O vacancy in a stack of monoclinic HfO<sub>2</sub>(010) sandwiched between TiN(001) electrodes, N = 9.4×10¹³ cm⁻², m-HfO<sub>2</sub> site coordinated to 3 Hf, 6.5 Å from the electrode's outermost plane at interface 1 by HSE06 (remark: one site in one model) → defect charge state q at the Fermi level of the electrode 0.00 e, Bader electrons gained by the electrode from the defect 0.00, shortest distance across the vacancy, Hf-Hf 3.24 Å